At the SG4 level, hexagonal YScPt$_4$Al$_2$ (No. 187) shows a mean density of states in a window of roughly ±0.4 eV centred on E$_F$ of 0.498 states/eV per atom. According to r²SCAN, U4B3C5 (Pmm2) has a lattice parameter a of 3.233 angstrom, a b-axis length of 3.645 angstrom, a lattice constant c of 11.80 angstrom, a crystal density of 12.47 g cm⁻³, a mean nearest-neighbour distance of 1.813 angstrom and an average bond length from U to its 11 closest atoms of 2.590 angstrom. According to PET-OMAD-S+D3(BJ) (machine-learned potential), triclinic BeCd$_4$SeS$_4$ (No. 1) has an aggregate shear-wave velocity V$_S$ of 2.075 km s⁻¹ and a Debye temperature Θ$_D$ from the average sound velocity of 248.0 K. At the HSE06 level, Al incorporated on the Si sublattice (AlSi) in orthorhombic TiRuSi (No. 62) (sublattice concentration 1/8) shows a substitutional energy of 1.26 eV. At the HSE12 level, a (11-20) thin film of BaMgAu$_2$ (roughly 14 angstroms thick, using the ordered phase's crystallographic axes, outermost gold atoms replaced by copper) shows a mean density of states in a window of roughly ±0.2 eV centred on E$_F$ of 0.427 states/eV per atom. At the MACE-MPA-0+D3(BJ) (machine-learned potential) level, a neutral vacancy on the Co sublattice (VCo) in cubic LiZrCoGe (No. 216) (32 atoms per supercell, pure elements as reference) shows an E$_f$ of 1.71 eV. According to PBEsol, K3Ba6BiSb2O3 (C2/m) has a formation energy per atom of -1.53 eV/atom. According to HSE06, a neutral vacancy on the Ti sublattice (VTi) (site 2 of 2) in rhombohedral Ti$_4$SnTe$_8$ (No. 166) (supercell size: 26 atoms) (remark: doubtful: the moment doesn't fit the electron count, so bands are partly filled on this k-mesh) has a calculated gap between the highest occupied and lowest unoccupied levels of 0.000 eV, a M$_{tot}$ per cell of 1.5 μ_B and a largest single-site spin moment (m$_{max}$) of 0.865 μ_B. At the HISS level, a (100)-oriented surface of orthorhombic Fe$_5$Ir (No. 65) (6.1 Å thin film) (remark: doubtful: it includes the strain energy of another functional's geometry) shows a γ$_{surf}$ of 2.05 J m⁻². At the HSE06 level, a (010) thin film of Y$_2$GeAs (film thickness ~11 Å, plane indexed on the ordered lattice) shows a mean density of states in a window of roughly ±0.2 eV centred on E$_F$ of 0.274 states/eV per atom. According to r²SCAN, tetragonal Nb$_2$Ru$_3$Al (No. 123) has a formation energy per atom of -0.51 eV/atom. At the PBEsol level, a (11-20)-oriented surface of hexagonal BaZnGe (No. 194) (8.8 Å thin film) shows an electron work function of 3.00 eV. At the PBEsol level, a (100)-oriented surface of D022 VAl$_3$ (7.5 Å thin film) shows a total magnetic moment per atom of 0.11 μB/atom. At the LDA level, Cu incorporated on the Au sublattice (CuAu) in hexagonal Mg$_3$Au (No. 185) (sublattice concentration 1/6) (remark: doubtful: it includes the strain energy of another functional's geometry) shows a substitutional energy of 1.63 eV. At the SevenNet-0 (machine-learned potential) level, tetragonal La$_4$SnPb$_3$O$_4$ (No. 107) shows an aggregate shear-wave velocity V$_S$ of 1.409 km s⁻¹ and a Debye temperature Θ$_D$ from the average sound velocity of 161.9 K. According to PET-OMat-S+D3(BJ) (machine-learned potential), a neutral vacancy on the In sublattice (VIn) (site 1 of 3) in monoclinic ordered In$_{0.375}$Ga$_{0.5}$Al$_{0.125}$As (No. 8) (32 atoms per supercell, pure elements as reference) has an E$_f$ of 2.97 eV.